DFT results

Task: estimate the DFT-r2SCAN result for CoAgCu in P3m1 (remark: doubtful: it includes the strain energy of another functional's geometry).
Answer: heat of formation 0.3 eV/atom

Q: What does DFT-r2SCAN give for CsPb4As3 in P4/mmm, No. 123?
A: The ρ_calc is 6.894 g/cm^3, the mean distance to the closest neighbouring atom is 3.135 Å, the cell parameter a is 5.034 Å, the unit cell dimension c is 11.28 Å and the average Pb-site bond length (9 nearest neighbors) is 3.347 Å.

Task: estimate the DFT (LDA) result for V2GeO in Cmmm, No. 65 (at 4 GPa).
Answer: density of states within about 0.2 eV of the Fermi energy 0.675 states/eV per atom

Q: What does MACE-MPA-0 (machine-learned potential) give for Pt2IrNiSi4 in Pm?
A: The bulk modulus B0 is 190 GPa.

Q: What does PET-OMAD-S (machine-learned potential) give for hexagonal sodium antimonide in P63/mmc, No. 194 (+1.5% biaxial strain in the (0001) plane, other dimensions held)?
A: The lowest optical phonon frequency at Γ (imaginary shown as negative) is 43.73 cm⁻¹.

Q: What does DFT-PBEsol give for orthorhombic ZnGeN2 in Pna21 (+4.5% biaxial strain in the (001) plane, other dimensions held)?
A: The conduction-band effective mass is 0.14 m_e.

Q: What does PET-MAD-S 1.6 (machine-learned potential) give for CsCl-type MgPd in Pm-3m (remark: without LO-TO splitting)?
A: The highest Γ-point phonon frequency is 240 cm⁻¹.

Q: What does DFT-r2SCAN give for YScAlN3 in Imm2, No. 44 (+3.6% uniaxial strain along [001], other dimensions held)?
A: The calculated direct gap Eg,dir is 1.488 eV.